Calculated properties

Formula  Method  Random-phase approximation (RPA) formation energy E_f normalized per N atom [eV]
α-Li₃BN₂  derived from the RPA on formation and cohesion (on PBEsol's orbitals)  -2.70